Computed values

1. ordered Sn0.1Si0.9 (I-4), point defect Si_Sn^{0}, supercell size: 40 atoms, chemical potential limit: Sn-rich: r2SCAN+rVV10 (remark: doubtful: it includes the strain energy of another functional's geometry) formation energy -0.3 eV
2. B2C2Y(101) surface (I4/mcm), 10.6-Å-thick slab: WC workfunction 3.1 eV
3. NbS3SeW (P3m1): MS-PBEl electronic DOS in a window of about ±0.4 eV centered on the Fermi energy 0.375 states/eV per atom
4. Sn3Ge3S4Se8, sheet: PBEsol orientationally averaged effective hole mass (harmonic average) 0.353 mₑ
5. Br3ClMgRb2(100) surface (Immm), 7.5-Å-thick slab: r2SCAN+D3(BJ) electron affinity (EA) 1.6 eV
6. Ti-Al compound TiAl (I41/amd), point defect V_Ti^{0}, supercell of 36 atoms: PBEsol+DMFT largest paramagnetic-state d-shell local moment at long times 0.294 μ_B, instantaneous d-shell moment (maximum over sites) 1.684 μ_B
7. lithium silver mercury bromide (LiAgHgBr4) (I-4): PET-OMat-S (machine-learned potential) formation enthalpy -0.9 eV per atom
8. yttrium rhodium silicide (Y3RhSi3) (P-1): HSE03 electronic DOS in a window of about ±0.4 eV centered on the Fermi energy 0.491 states/eV per atom
9. barium gold silicide (BaAu3Si) (I4mm): HSEsol+SOC calculated bandgap 0.0 eV
10. GeLa2MoO8 (I-4), point defect V_Mo^{0}, supercell of 48 atoms: AM05 (remark: doubtful) calculated largest E_g near the Fermi energy 1.552 eV
11. ordered Cs2.5K0.5Bi (P-6m2), point defect Na_K, substitution level 1/4: r²SCAN energy of substitution 0.2 eV
12. Ruddlesden–Popper O7Sr3Ti2, point defect P_O (site 1 of 3), substitution level 1/28: TASK cell spin magnetic moment 1 μ_B, largest atomic spin magnetic moment 0.377 μ_B
13. Ni-In compound Ni2In3 (P-3m1), point defect Ir_Ni, substitution level 1/12: r²SCAN electronic DOS in a window of about ±0.4 eV centered on the Fermi energy 0.338 states/eV per atom
14. Hf-Ti-Cu compound HfTiCu3 (P4/nmm), (100) surface plane, 9.5-Å-thick slab: r²SCAN avg. NN distance r_NN 2.571 Å, film thickness (nucleus to nucleus) 8.050 Å, minimum interatomic distance 2.496 Å
15. La4N2SSe2(010) surface (C2/m), 6.0-Å-thick slab: r²SCAN electron affinity (EA) 2.9 eV
16. Cu3Sc2AlSiSe8 (P-4): r²SCAN effective mass of electrons 0.65 mₑ